{"formula": "Si vacancy near the SiO₂/4H-SiC(0001) and (000-1) interfaces", "case": "0.7 Å into the 4H-SiC from interface 1, the Si face, (0001), of 4H-SiC against SiO2, at a site bonded to 3 C + 1 O", "xc": "HISS", "remark": "one site in one model; one charge is only metastable; not converged with the cell's size; the same calculation in HSE06 missed its lab check", "transition level above valence band of 4H-SiC (-3/-4) [eV]": 3.98}